Calculated properties

With r2SCAN meta-GGA, we obtain for calcium nitride (Ca3N2) in R-3c, rhombohedral an electron density of states mass of 0.31 m_e, an effective density of conduction states at 300 K of 4.2e+18 per cm³, a distance to the next conduction band of 1.97 eV, a hole mass of 2.4 m_e, a hole density of states mass of 8.2 m_e and an effective density of valence states at 300 K of 5.9e+20 per cm³. With r2SCAN meta-GGA, we obtain for LaNiPdSn2 in P4/nmm, tetragonal an interband ε2 (0.5 eV) of 57, an interband ε2 (0.75 eV) of 31, an interband ε2 (1 eV) of 23, an interband ε2 (1.25 eV) of 17, an interband ε2 (1.5 eV) of 19 and an interband ε2 (2 eV) of 11.